Simulation summary

At the HSEsol+SOC level, a (0001) thin film of In2AgNi2 (≈10-Å-thick layer with the outermost In substituted by Bi, indices in the ordered crystal's lattice basis) shows a density of states within about 0.2 eV of the Fermi energy of 0.377 states/eV per atom.
According to r²SCAN, GaInSc4N2 (P-6m2, no. 187) has a density of states within about 0.2 eV of the Fermi energy of 0.500 states/eV per atom.
At the GGA-PBEsol level, In3Co2 (P-3m1, no. 164) shows a density of states within about 0.2 eV of the Fermi energy of 0.927 states/eV per atom, a spin polarization P close to the Fermi level of -26.38 %, a G_Hill of 55.27 GPa, a Young's modulus E in the Hill approximation of 143.1 GPa, a single-crystal elastic constant C11 of 182.6 GPa and a single-crystal elastic constant C12 of 92.24 GPa.
At the r2SCAN+SOC level, the (10-10) surface of Cs2BiF6 (P-3m1) (22.4 Å film) (remark: doubtful: the average over energy may be far from the value at the Fermi level itself, and can even change the other way) shows a density of states within about 0.2 eV of the Fermi energy of 0.566 states/eV per atom.
At the GGA-PBEsol level, the (10-10) surface of Y3Pt2AgIn3 (P-62m) (20.0 Å film) (remark: doubtful) shows a density of states within about 0.2 eV of the Fermi energy of 0.587 states/eV per atom.
At the DFT-LDA level, Ag4NiSc5 (P4/mmm, no. 123) shows a density of states within about 0.2 eV of the Fermi energy of 0.857 states/eV per atom.
According to HSE, a (001) thin film of ZnAg8Au2 (≈12-Å-thick layer with the outermost Ag substituted by Mg, indices in the ordered crystal's lattice basis) has a density of states within about 0.2 eV of the Fermi energy of 0.262 states/eV per atom.
According to r²SCAN, a (100) thin film of Zr2Ge (thickness ≈ 10 Å) has a density of states within about 0.2 eV of the Fermi energy of 1.027 states/eV per atom.
At the GGA-PBEsol level, the (010) surface of AlInSr3Si2 (Imm2, no. 44) (slab thickness = 11.9 Å) shows a density of states within about 0.2 eV of the Fermi energy of 0.468 states/eV per atom.
At the r²SCAN level, the (010) surface of MgY3Ir3Zn2 (Amm2) (6.1 Å film) shows a density of states within about 0.2 eV of the Fermi energy of 0.538 states/eV per atom.
At the GGA-PBEsol level, the (100) surface of Rh6CoPt2 (C2/m) (16.2 Å film) shows a density of states within about 0.2 eV of the Fermi energy of 1.538 states/eV per atom, a spin polarization P close to the Fermi level of 0.62 % and a maximum site-projected spin moment of 1.853 μB.
According to HSE, a (110) thin film of MgCa4Sr (≈8-Å-thick layer with the outermost Ca substituted by La, indices in the ordered crystal's lattice basis) has a density of states within about 0.2 eV of the Fermi energy of 1.032 states/eV per atom.
According to HISS, the (001) surface of Rb (rubidium) (I4/mmm, no. 139) (slab thickness = 10.7 Å) (remark: doubtful) has a density of states within about 0.2 eV of the Fermi energy of 1.088 states/eV per atom.
According to r2SCAN+D3(BJ)-ATM, a freestanding sheet of Sc3CF3 (R-3, no. 148) (layer count 1) has a density of states within about 0.2 eV of the Fermi energy of 0.409 states/eV per atom.
At the SOGGA level, the (100) surface of Al2Ni3 (Fdd2, no. 43) (slab thickness = 4.2 Å) shows a density of states within about 0.2 eV of the Fermi energy of 0.920 states/eV per atom.
At the DFT-LDA level, the (0001) surface of Zn3Ni2Ti2 (R-3m, no. 166) (slab thickness = 12.4 Å) shows a density of states within about 0.2 eV of the Fermi energy of 0.641 states/eV per atom.
At the r²SCAN level, the (010) surface of Al4CuNi4Pt (Amm2, no. 38) (slab thickness = 7.6 Å) shows a density of states within about 0.2 eV of the Fermi energy of 0.556 states/eV per atom.
At the WC level, a (100) thin film of Al2AuPtLa (≈9-Å-thick layer with the outermost Al substituted by Cd, indices in the ordered crystal's lattice basis) shows a density of states within about 0.2 eV of the Fermi energy of 0.650 states/eV per atom.
According to HSE, the (010) surface of CrNb5 (Cmmm, no. 65) (slab thickness = 13.4 Å) has a density of states within about 0.2 eV of the Fermi energy of 0.920 states/eV per atom.
At the GGA-PBEsol level, the (110) surface of Mg2YNi (Cmcm) (11.1 Å film) shows a density of states within about 0.2 eV of the Fermi energy of 0.747 states/eV per atom.
According to GGA-PBEsol, the (010) surface of SnBiSe3 (P21/m) (6.0 Å film) has a density of states within about 0.2 eV of the Fermi energy of 0.332 states/eV per atom.
At the DFT-LDA level, the (110) surface of Pt2PdCu3 (P4/mmm) (5.8 Å film) shows a density of states within about 0.2 eV of the Fermi energy of 0.980 states/eV per atom.
At the HISS level, the (110) surface of LaAgZn2 (Fm-3m) (7.2 Å film) shows a density of states within about 0.2 eV of the Fermi energy of 0.671 states/eV per atom.
According to HSE, the (100) surface of Ag2Mg5Ca (Immm, no. 71) (slab thickness = 7.2 Å) has a density of states within about 0.2 eV of the Fermi energy of 0.458 states/eV per atom.
At the GGA-PBEsol level, the (11-20) surface of Ti4GaC2S (P-6m2) (4.7 Å film) shows a density of states within about 0.2 eV of the Fermi energy of 0.694 states/eV per atom.
At the HSE12 level, Au2RhSc (I4/mmm, no. 139) shows a density of states within about 0.2 eV of the Fermi energy of 0.218 states/eV per atom and a mean magnitude of the group velocity on the Fermi surface of 6.374 10⁵ m/s.
According to DFT-LDA, AlZn2BaGe (I4mm, no. 107) has a density of states within about 0.2 eV of the Fermi energy of 0.323 states/eV per atom.
According to optB88-vdW, the (10-10) surface of Al3PtMg3Ge2 (P-62m, no. 189) (slab thickness = 17.5 Å) has a density of states within about 0.2 eV of the Fermi energy of 0.244 states/eV per atom.
At the HSE level, the (110) surface of Cr5V4 (I4/mmm, no. 139) (slab thickness = 6.1 Å) shows a density of states within about 0.2 eV of the Fermi energy of 0.777 states/eV per atom.
At the r²SCAN level, the (110) surface of Ba3Ag2Zn4 (C2/m) (8.6 Å film) shows a density of states within about 0.2 eV of the Fermi energy of 0.644 states/eV per atom.
According to GGA-PBEsol, a (111) thin film of Sn3Y (thickness ≈ 11 Å, Pd substituted for the outermost Sn) (remark: doubtful) has a density of states within about 0.2 eV of the Fermi energy of 0.331 states/eV per atom.
At the DFT-LDA level, the (10-10) surface of Sn6PdPt2 (P-3m1, no. 164) (slab thickness = 3.9 Å) shows a density of states within about 0.2 eV of the Fermi energy of 0.488 states/eV per atom.